Simulation summary

[rev-vdW-DF2] the reaction Ni(Cp)* + H* → Ni* + CpH* on Ni/Si-terminated NiSi(010) (axes b < a < c) (remark: the surface itself rearranges; the saddle is only one stage's, and another may be higher; DFT didn't follow the whole path): Ni-C separation at the saddle point for the dissociating bond = 2.03 angstrom, r(C···H) of the newly forming bond in the transition structure = 1.43 angstrom, magnitude of the TS imaginary frequency with the slab atoms held fixed = 605 1/cm, q_ads(TS), net Bader charge = -0.88 e, change in forward activation energy on including zero-point energy = -0.03 eV